Simulation summary

r²SCAN predicts that a neutral V_Sb center in BaBiSbZn (#12) (32-atom cell) has a mean radial shift ⟨Δr⟩ of the defect's first neighbours (negative if inward) of -0.359 Å and a largest displacement magnitude among host-lattice atoms of 0.406 Å.
r²SCAN gives a neutral Ba vacancy (next to 2 Au and 10 Zn) in Ba2AuZn3 (Fmmm) (36-atom cell) a mean radial shift ⟨Δr⟩ of the defect's first neighbours (negative if inward) of -0.030 Å and a largest displacement magnitude among host-lattice atoms of 0.080 Å.
rev-vdW-DF2 predicts that a neutral Sn_Pt center in PtS4Sn (#156) (24-atom cell) has a mean radial shift ⟨Δr⟩ of the defect's first neighbours (negative if inward) of 0.167 Å and a largest displacement magnitude among host-lattice atoms of 0.183 Å.
r²SCAN predicts that a neutral Al_As center (site 1 of 5) in Al2As5Ga5Sb2 (#1) (28-atom cell) has a mean radial shift ⟨Δr⟩ of the defect's first neighbours (negative if inward) of 0.016 Å and a largest displacement magnitude among host-lattice atoms of 0.111 Å.
r2SCAN+D3(BJ) gives a neutral Se_W center (next to 5 S and 1 Se) in S7SeTaW3 (#6) (24-atom cell) a mean radial shift ⟨Δr⟩ of the defect's first neighbours (negative if inward) of 0.089 Å and a largest displacement magnitude among host-lattice atoms of 0.155 Å.
r²SCAN predicts that a neutral Sb vacancy in In3AlP2Sb2 (Fmm2) (32-atom cell) has a mean radial shift ⟨Δr⟩ of the defect's first neighbours (negative if inward) of -0.168 Å and a largest displacement magnitude among host-lattice atoms of 0.617 Å.
HSE gives a neutral B vacancy in BaBiBO4 (P-1) (28-atom cell) a mean radial shift ⟨Δr⟩ of the defect's first neighbours (negative if inward) of 0.133 Å and a largest displacement magnitude among host-lattice atoms of 1.255 Å.
r²SCAN gives a neutral Ni-on-Ge antisite (9-fold site) in Hf2TiNi4Ge4 (Immm) (33-atom cell) a mean radial shift ⟨Δr⟩ of the defect's first neighbours (negative if inward) of -0.063 Å and a largest displacement magnitude among host-lattice atoms of 0.506 Å.
r²SCAN gives a neutral Cu_Co center in CoCu4Ni3 (#99) (32-atom cell) a mean radial shift ⟨Δr⟩ of the defect's first neighbours (negative if inward) of 0.008 Å and a largest displacement magnitude among host-lattice atoms of 0.026 Å.
r²SCAN predicts that a neutral As_P center (site 3 of 5) in ordered Ta0.125Nb0.875As0.125P0.875 (#3) (32-atom cell) has a mean radial shift ⟨Δr⟩ of the defect's first neighbours (negative if inward) of 0.042 Å and a largest displacement magnitude among host-lattice atoms of 0.046 Å.
r²SCAN gives a neutral Cu-on-Zn antisite (site 1 of 3) in TaCu4Zn5 (P4/mmm) (40-atom cell) a mean radial shift ⟨Δr⟩ of the defect's first neighbours (negative if inward) of -0.024 Å and a largest displacement magnitude among host-lattice atoms of 0.027 Å.
r²SCAN predicts that a neutral N vacancy (site 4 of 6) in Ga2B5N6As (Cm) (42-atom cell) has a mean radial shift ⟨Δr⟩ of the defect's first neighbours (negative if inward) of -0.369 Å and a largest displacement magnitude among host-lattice atoms of 1.602 Å.
r²SCAN predicts that a neutral V_Tl center in Br3ClPdTl2 (#38) (28-atom cell) has a mean radial shift ⟨Δr⟩ of the defect's first neighbours (negative if inward) of 0.065 Å and a largest displacement magnitude among host-lattice atoms of 0.169 Å.
r²SCAN predicts that a neutral V_Cu center (next to 4 Cu, 3 Ga, 3 Sc and 1 Zr) in Cu4Ga2ScZr (#187) (32-atom cell) has a mean radial shift ⟨Δr⟩ of the defect's first neighbours (negative if inward) of -0.030 Å and a largest displacement magnitude among host-lattice atoms of 0.251 Å.
r²SCAN gives a neutral Hf_Ti center in HfInNTi (#164) (32-atom cell) a mean radial shift ⟨Δr⟩ of the defect's first neighbours (negative if inward) of 0.034 Å and a largest displacement magnitude among host-lattice atoms of 0.061 Å.
r²SCAN gives a neutral V_Co center (site 2 of 2) in Co2NiPd (#119) (32-atom cell) a mean radial shift ⟨Δr⟩ of the defect's first neighbours (negative if inward) of -0.019 Å and a largest displacement magnitude among host-lattice atoms of 0.049 Å.
GGA-PBEsol gives a neutral Mn vacancy in MnTi2O4 (I41/amd) (28-atom cell) a mean radial shift ⟨Δr⟩ of the defect's first neighbours (negative if inward) of 0.094 Å and a largest displacement magnitude among host-lattice atoms of 0.095 Å.
r²SCAN predicts that a neutral V_Li center (site 2 of 2) in BiBr6Li2Na (#146) (40-atom cell) has a mean radial shift ⟨Δr⟩ of the defect's first neighbours (negative if inward) of 0.083 Å and a largest displacement magnitude among host-lattice atoms of 0.133 Å.
r²SCAN gives a neutral V_Zr center in Cu2ZnZr (#225) (32-atom cell) a mean radial shift ⟨Δr⟩ of the defect's first neighbours (negative if inward) of -0.502 Å and a largest displacement magnitude among host-lattice atoms of 0.975 Å.
r²SCAN gives a neutral Ge-on-Sc antisite in ScGe3 (Cmcm) (32-atom cell) a mean radial shift ⟨Δr⟩ of the defect's first neighbours (negative if inward) of 0.014 Å and a largest displacement magnitude among host-lattice atoms of 0.085 Å.
r²SCAN predicts that a neutral V_S center in CaCu3S3 (#148) (28-atom cell) has a mean radial shift ⟨Δr⟩ of the defect's first neighbours (negative if inward) of 0.622 Å and a largest displacement magnitude among host-lattice atoms of 0.729 Å.
r²SCAN gives a neutral V_Na center (site 2 of 2) in Cl6InNa3 (#163) (40-atom cell) (remark: doubtful: a label or description may not fit the structure that was computed) a mean radial shift ⟨Δr⟩ of the defect's first neighbours (negative if inward) of 0.013 Å.
r²SCAN predicts that a neutral V_Ag center (site 2 of 3) in Ag4Ba2InSn3 (#115) (30-atom cell) has a mean radial shift ⟨Δr⟩ of the defect's first neighbours (negative if inward) of -0.046 Å and a largest displacement magnitude among host-lattice atoms of 0.143 Å.
r²SCAN predicts that a neutral Co_Ru center in CoMnRuSi (#216) (32-atom cell) has a mean radial shift ⟨Δr⟩ of the defect's first neighbours (negative if inward) of -0.050 Å and a largest displacement magnitude among host-lattice atoms of 0.058 Å.